First-principles data

| compound | case | method | remark | core-level Zn 2p binding-energy shift (relative to its element's mean in the defect-free film) [eV] |
|---|---|---|---|---|
| amorphous InGaZnO4 of low density (4.75 g/cm³) | Zn atom (neighbours O at 1.90, 1.91 and 1.97 Å; H at 1.78 Å; nearest metal Zn at 2.78 Å; 1.78 Å from the defect) at an O vacancy holding one H (charge +1; as H on metal; the missing O was bonded to 1 In and 3 Zn; nearest metals Zn at 1.9 Å, In at 1.9 Å, Zn at 2.0 Å, Zn at 3.1 Å and Zn at 3.2 Å) | LAK ΔSCF on r2SCAN geometries | not checked against measurements; a learned potential made the glass; without the cell's charged background, about 0.2 eV higher per unit of positive charge | -0.03 |